Simulation summary

Task: estimate the r2SCAN meta-GGA result for ordered NbAs0.5P0.5 in Pc ([100]–[010] shear strain: +3.6%).
Answer: mean NN distance 2.565 angstrom, minimum distance from Nb to its nearest neighbors 2.549 angstrom and d_max from Nb to its first coordination shell 2.615 angstrom

Task: estimate the r2SCAN meta-GGA result for Ti3O in R-3c (on the lattice of Zr3O).
Answer: mean NN distance 2.222 angstrom and ⟨d_NN⟩ (Ti site, 2-fold coordination) 2.222 angstrom

Q: What does DFT (PBEsol) give for MnP-type VS ([001]–[100] shear strain: +2.25%)?
A: The mean NN distance is 2.304 angstrom, the minimum distance from S to its nearest neighbors is 2.285 angstrom and the d_max from S to its first coordination shell is 2.498 angstrom.

Task: estimate the r2SCAN meta-GGA result for ordered Sn0.25Ge0.625Si0.125 in P3m1 (+3% axial strain along [0001] at fixed cross-section).
Answer: mean NN distance 2.522 angstrom, minimum distance from Sn to its nearest neighbors 2.584 angstrom and d_max from Sn to its first coordination shell 2.730 angstrom